DFT results

Zr5Ge4 (space group P63/mcm), Ti substituting for Zr (7-fold site), 1 in 20
functional: vdW-DF3-opt2
electronic DOS in a window of about ±0.4 eV centered on the Fermi energy: 0.546 states/eV per atom

rhombohedral ordered Zr0.5Ti0.5C (space group R-3m), (11-20) facet, 4.8 Å thick film
functional: DFT (r2SCAN)
surface energy per unit area: 3.59 J/m²

hexagonal ordered Hf0.5Zr0.5B2 (space group P6/mmm)
functional: r²SCAN+D3(BJ)-ATM
electronic DOS in a window of about ±0.4 eV centered on the Fermi energy: 0.088 states/eV per atom

double perovskite Ba2CoReO6, Co_Re^0 center, simulation box of 40 atoms
functional: vdW-DF2
remark: not the ground state
net spin magnetization integrated over the cell: 12 Bohr magnetons
largest on-site spin moment: 2.290 Bohr magnetons

monoclinic HfS2Cl2 (space group C2/m)
functional: HSE06+D3
length of lattice vector a: 6.348 Å
b: 11.74 Å
unit cell dimension c: 6.807 Å
calculated density: 4.408 g/cm^3
average nearest-neighbor distance: 2.334 Å
β angle of the conventional unit cell: 111.4 deg

V5InB2 (space group Immm)
functional: DFT-PBEsol
electronic DOS in a window of about ±0.4 eV centered on the Fermi energy: 0.645 states/eV per atom
Hill shear modulus: 67.62 GPa
E_Hill: 180.3 GPa
maximum zone-centre vibrational frequency of the computational cell: 679.8 cm⁻¹
νH: 0.333
polycrystalline longitudinal sound velocity: 6.469 km s⁻¹

orthorhombic V3AsN (space group Cmcm), C_N center, substituted fraction x = 1/6
functional: PBEsol+DMFT
long-time d-shell moment in the paramagnet (maximum over sites): 0.291 Bohr magnetons
largest instantaneous d-electron local moment: 1.869 Bohr magnetons

monoclinic NaCdSbS3 (space group C2/c)
functional: SevenNet-l3i5 (machine-learned potential)
average volume per atom: 24.3 Å³ per atom

trigonal KBaSb (space group P31m)
functional: DFT (r2SCAN)
length of lattice vector a: 9.027 Å
unit cell dimension c: 5.226 Å

MnPt5Ni6 (space group Cmmm), (010) surface, 11.2 Å film
functional: DFT-PBEsol
work function: 5.33 eV

tetragonal Li2VF6 (space group P42/mnm), Li_i^0 center, simulation box of 36 atoms
functional: hybrid DFT (HSE06)
calculated gap between the highest occupied and lowest unoccupied levels: 0.000 eV
net spin magnetization integrated over the cell: 5 Bohr magnetons
largest on-site spin moment: 1.051 Bohr magnetons

tetragonal Mg2WRh3 (space group P4/mmm), W_Mg^0 center, pure-element reservoirs, 24-atom supercell
functional: DFT (r2SCAN)
E_f: 0.47 eV

triclinic Zr2TaSe6 (space group P-1)
functional: HSE06+D3(BJ)
electronic DOS in a window of about ±0.4 eV centered on the Fermi energy: 0.271 states/eV per atom

YHBrI (space group R3m), sheet, 2 layers
functional: TASK
calculated band gap: 4.25 eV

ZrSe3 (space group P21/m), B substituting for Se (site 3 of 3), 1 in 24
functional: rVV10
electronic DOS in a window of about ±0.4 eV centered on the Fermi energy: 0.173 states/eV per atom

tetragonal RuPtGa2 (space group P4/mmm)
functional: TASK
electronic DOS in a window of about ±0.4 eV centered on the Fermi energy: 0.276 states/eV per atom